Calculated properties

Within HSE06 on r²SCAN geometries, BAs (F-43m) with 6.25% of the B atoms replaced by Si (2.3×10²¹ cm⁻³) (periodic array of neutral dopants, at the undoped r2SCAN lattice, no spin-orbit coupling) (remark: not checked against measurements; the Fermi level is uncertain) is found to have a Fermi energy measured from the bottom of the conduction band of 0.460 eV.
Within HSE, Al on Hf's site near the interface of amorphous HfO2 on amorphous Al2O3 (1.1 Å into the amorphous HfO2 from interface 2, at a site bonded to 6 O) (remark: one site in one model; includes a wider rearrangement of the stack; involves a charge at which the stack's own anions bond to each other; not converged with the cell's size; this method missed its lab check) is found to have a (+1/-1) charge transition level above the a-HfO2 VBM of 1.12 eV, an energy from the +1/-1 transition level up to the amorphous HfO2 CBM of 4.43 eV, a (+1/-1) charge transition level above the a-Al2O3 VBM of 0.88 eV and an energy from the +1/-1 transition level up to the amorphous Al2O3 CBM of 4.56 eV.
Within RPBE//rev-vdW-DF2, the reaction CH3CH2I* → CH2CH2I* + H* on Mo(110) precovered with 10.7 F per nm² (1.12 nm² cell) (remark: the layer has a lower arrangement that the search missed; the barrier may be too high, as the path starts above the reactants' lowest state; the layer rearranges into a higher form than its reference, and a lower one may exist; any barrier to entering the layer is left out) is found to have an E_TS relative to the gas-phase reactant of 1.27 eV.
Within r²SCAN+rVV10, antipolar o-Hf0.5Zr0.5O2 (Pbca) with 18.8% Ho cation substitution compensated by 4.69% vacancies on the O sublattice (stress-free, one quasi-random Hf13Zr13Ho6O61 cell) (remark: the antipolar phase is strongly distorted; a more distorted form of the stress-free antipolar phase is lower) is found to have an effective number of nearest neighbors of O of 3.4 and a mean bond distance of O to its bonded neighbours of 2.154 angstrom.
Within PBEsol ΔSCF on r²SCAN+rVV10 geometries, a surface Zn atom (bonded to 4 O; 1.3 Å below the adsorbate-free surface's top heavy atom; one of 3 alike) beside reacted HCOOH (split into OH (on Zn) and CHO (on O and Zn)) on hydroxylated (0001) slab of wurtzite ZnO (bridging OH: 5.6 nm⁻²) (coverage 0.92 per nm²) (remark: the slab has an unscreened polarization field; the slab's own field lowers the top's lines by roughly 0.2 eV against the substrate's; other products may be lower) is found to have a ΔBE(Zn 2p3/2) vs. the substrate peak of 0.39 eV.
Within HSE, Sc on Hf's site in monoclinic HfO2 in P21/c (charge +1, spin 1, about C1 symmetry, nucleus: O with 2 Hf at 2.04 to 2.07 Å and 1 Sc at 2.16 Å, 2.56 Å from the atom with the most spin) (remark: a lower, rearranged state exists) is found to have a ¹⁷O hyperfine coupling (A_xx + A_yy + A_zz)/3 of -7.15 MHz, a uniaxial hyperfine constant b of the oxygen-17 nucleus (A∥ = a + 2b) of -7.41 MHz, an electric quadrupole interaction constant eQV_zz/h of O-17 of -1.51 MHz, an EFG asymmetry (V_xx − V_yy)/V_zz of 0.81, a spin-up minus spin-down electron count in the atom's Voronoi cell of 0.087 electrons and a s-orbital spin population in the atom's PAW sphere of 0.002 electrons.
Within HSE, the Ga-In pair (Ga_Sn–In_Sn) in cassiterite (tin dioxide) (in its lowest form at each charge) (remark: the supercell may bias an open shell's anisotropy; not checked against measurements) is found to have a lowest eigenvalue of the elastic dipole tensor in charge state -1, with the Fermi level at the VBM (positive for lattice expansion) of -1.4 eV, an intermediate principal value of the elastic dipole tensor (positive = expansive) for charge state -1, Fermi level at the VBM of 0.0 eV and an elastic dipole tensor, max. principal value (q = -1, E_F at VBM, > 0 for expansion) of 5.4 eV.
Within rev-vdW-DF2, the band of the Ga-O stretch of O bonded to Ga and W (one mode per cell) at the reacting site before the step O-H* + O-WF5* → (O)2WF4* + HF (earlier: WF6 binds at O-H and loses F as HF) on amorphous InGaZnO4 with a surface OH density of 6.9 nm⁻² (1.2 nm² cell) (remark: one small patch, and a learned potential made the glass) is found to have a mean length of the bonds involved in the stretch of 1.916 angstrom.
Within r²SCAN+rVV10, 6-layer WS2 in the AbA–BcB–CaC–AbA–CaC–AbA stacking order (bottom to top) (sites lettered from the bottom, anions in capitals) (remark: not checked against measurements) is found to have a layer-projected weight of the conduction band minimum (CBM) on layer 5 from the bottom of 0.00 % and a layer-projected weight of the conduction band minimum (CBM) on layer 6 from the bottom of 0.00 %.
Within r²SCAN, an O atom (bonded to 2 Ga and 2 Zn; to 1 Ga and 2 Zn without the defect; 3.30 Å from the defect) at interstitial H (charge -1; as a hydroxyl; nearest metals Zn at 2.2 Å, Zn at 2.3 Å, Ga at 2.4 Å, Ga at 2.5 Å and Zn at 2.6 Å) in amorphous Ga-Zn mixed oxide with a molar Ga-to-Zn ratio of 1:1 (remark: such values missed their lab check; a learned potential made the glass; metals trap two of the electrons; includes a lasting rearrangement of the glass) is found to have a ¹⁷O quadrupole coupling constant (C_Q) of -1.86 MHz and an electric-field-gradient (EFG) asymmetry η of 0.36.
the aqueous conversion of [La(C2H5O7P2)(H2O)5] (distorted dodecahedral, singlet, ligand bound by 3 phosphoryl O, protonated at alcohol O and phosphoryl O) to [La(C2H5O7P2)(H2O)6] (dodecahedral, singlet, ligand bound by 2 phosphoryl O, protonated at alcohol O and phosphoryl O) (balanced by liquid water; ligand, in any protonation state: 1-hydroxyethane-1,1-diphosphonate) was studied in r²SCAN-D4/SMD//B3LYP-D4 with no outer waters (remark: not checked against measurements), where its standard-state Gibbs free energy change (25 °C) equals 7.5 kJ mol⁻¹.
A Si dangling bond (backed by two Si and one Ge, a centre of the Pb family) near the interface of SiO2 on Si0.75Ge0.25(001) strained to Si (0.9 Å into the Si0.75Ge0.25 from interface 1, total charge 0, reaction: Si• + H2 → Si-H + H) was studied in LC-ωPBE (remark: one path at one site in one model; the same calculation in HSE06 missed its lab check), where its reaction energy for infinitely separated reactants and products equals 0.94 eV.
Within LDA, S-substituted anatase TiO2 (1 S on O sites per 16 formula units) (stress-free, space group Pm, the ideal anatase cell's axes a ≤ b) (remark: not checked against measurements; functionals give different space groups; includes local shifts around the defects) is found to have an average polar shift of Ti in the a direction of 0.042 angstrom, a mean Ti polar displacement ⟨u_b⟩ of 0.000 angstrom and an average polar displacement of Ti along c of 0.001 angstrom.
Within optB88-vdW on rev-vdW-DF2 geometries, an ordered monolayer of the thiol C10H5F17S (R-SH → RS* + H*, R = 1H,1H,2H,2H-perfluorodecyl, H* on a surface anion) on bare α-Al2O3(1-102) (2.05 molecules per nm², 1 per cell) (remark: this kind of calculation missed its lab check; such changes were mostly too negative) is found to have a work function shift relative to the uncoated surface, from the vacuum potential step in the absence of band bending of 0.02 eV.
Within r²SCAN, an O vacancy adjacent to the Si(001)/SiO2 interface in model 3 (0.1 Å into the amorphous SiO2 from interface 1, total charge 0, reaction: Si-Si + NH3 → Si-NH2 + H-Si) (remark: one path at one site in one model; the bonds that change differ from those named; not checked against measurements) is found to have an IS energy referenced to the separated reactants, neutral site and gas-phase NH3 of 0.32 eV, an apparent activation energy relative to the separated neutral site and gas-phase NH3 of 1.97 eV and an E_FS − E(site⁰) − E(NH3, gas) of -0.05 eV.
The B-Li pair (B_Si–Li_i) in α-quartz silica (charge +1, spin 1/2, about C1 symmetry, nucleus: O with 2 Si at 1.60 to 1.63 Å, 2.51 Å from the atom with the most spin) was studied in r²SCAN on HSE06 geometries (remark: in a test radical the isotropic part was over 25% off the all-electron value), where its ¹⁷O hyperfine coupling (A_xx + A_yy + A_zz)/3 equals -8.65 MHz and its uniaxial hyperfine constant b of the oxygen-17 nucleus (A∥ = a + 2b) equals -16.7 MHz.
A surface Zr atom (bonded to 6 O, and to N of the adsorbate; 0.9 Å below the adsorbate-free surface's top heavy atom; one of 2 alike) beside intact adsorbed Sn(NMe2)4 on pristine monoclinic ZrO2(-111) (coverage 0.75 per nm²) was studied in r²SCAN ΔSCF on r²SCAN+rVV10 geometries (remark: its lab check passed, but had no case like this; its calibration, in a metal, may not carry over; less sure, as electrons probably drifted into a level that the hole pulls down; less sure for a transition metal in a compound), where its Zr 3d5/2 BE (vs. E_vac of the adsorbate-free surface, one-point calibration to experiment) equals 186.45 eV.
A surface Al atom (bonded to 3 N, and to F of the adsorbate; 0.1 Å below the adsorbate-free surface's top heavy atom) beside intact adsorbed octafluorocyclobutane on bare AlN(10-10) (coverage 1.08 per nm²) was studied in PBEsol ΔSCF on r²SCAN+rVV10 geometries (remark: its lab check passed, but had no case like this; its calibration, in a metal, may not carry over), where its Al 2p3/2 BE (vs. E_vac of the adsorbate-free surface, one-point calibration to experiment) equals 78.33 eV.
gaseous nPrCOOH (name: butyric acid) was studied in binary-encounter-Bethe (BEB) theory on G0W0 levels//ωB97X-D3(BJ) (remark: not checked against measurements), where its total electron-impact ionization cross section at 12 eV equals 0.0783 Å², its total electron-impact ionization cross section at 15 eV equals 1.06 Å², its total electron-impact ionization cross section at 20 eV equals 3.82 Å², its total electron-impact ionization cross section at 30 eV equals 8.31 Å², its total electron-impact ionization cross section at 50 eV equals 12.4 Å² and its total electron-impact ionization cross section at 70 eV equals 13.5 Å².
Al-doped MgZnO2 (Pmc2₁), 6.25% Al_Mg, 1.3×10²¹ cm⁻³ (ordered alloy, periodic array of neutral dopants, at the undoped r2SCAN lattice, no spin-orbit coupling) was studied in LAK on r²SCAN geometries (remark: not checked against measurements), where its Fermi velocity relative to that of the undoped band, corrected for supercell zone folding equals 0.99, its Bloch character of the unfolded band at the Fermi energy equals 99 %, its Al band character at E_F equals 1.1 % and its percentage contribution of the replaced atom to the undoped band at the Fermi level equals 0.6 %.
The Se-F pair (Se_Si–F_i) in diamond cubic silicon in #227 (charge 0, spin 1/2, about Cs symmetry, nucleus: F with 1 Si at 1.62 Å, part of the defect, 3.13 Å from the atom with the most spin) was studied in HSE (remark: probably depends on the cell's size; sensitive to the k-mesh; in a test radical the isotropic part was over 25% off the all-electron value), where its isotropic ¹⁹F hyperfine coupling constant equals 20.0 MHz and its ¹⁹F dipolar hyperfine coupling T (A∥ = A_iso + 2T) equals 4.11 MHz.
The B-Ti pair (B_Mg–Ti_Mg) in B1 magnesium oxide (charge -1, spin 1, about Cs symmetry, nucleus: Ti with 6 O at 2.08 to 2.28 Å and 1 B at 2.17 Å, part of the defect and with the most spin) was studied in PBEsol on HSE06 geometries (remark: not checked against measurements), where its ⁴⁷Ti quadrupolar coupling constant equals -40.7 MHz.
Within ωB97M-V//ωB97X-D3(BJ), the gas-phase protolysis MoCp2Cl2 + HI → MoCp2ClI + HCl (remark: this method missed its lab check on transition metals' reaction enthalpies) is found to have a reaction enthalpy ΔH_r (298 K) of -22.3 kJ mol⁻¹, a reaction Gibbs energy Δ_rG at 100 °C and 1 bar of -20.4 kJ mol⁻¹, a reaction Gibbs energy Δ_rG at 200 °C and 1 bar of -19.8 kJ mol⁻¹, a reaction Gibbs energy Δ_rG at 300 °C and 1 bar of -19.1 kJ mol⁻¹ and a reaction Gibbs energy Δ_rG at 400 °C and 1 bar of -18.4 kJ mol⁻¹.
Within r²SCAN, an O atom (bonded to 3 Ga; 2.74 Å from the defect) at an O vacancy (charge 0; the missing O was bonded to 3 Ga; nearest metals Ga at 1.4 Å, Ga at 1.6 Å, Ga at 2.0 Å, Ga at 2.8 Å and Zn at 3.1 Å) in amorphous Ga-Zn mixed oxide with a molar Ga-to-Zn ratio of 5:1 (remark: not checked against measurements; a learned potential made the glass; with the core hole its sign may differ) is found to have an initial-state oxygen 1s core-electron binding energy minus its mean value in the film without defects of 0.08 eV and an initial-state contribution to the O 1s binding energy shift, referenced to the same atom with no defect present of -0.35 eV.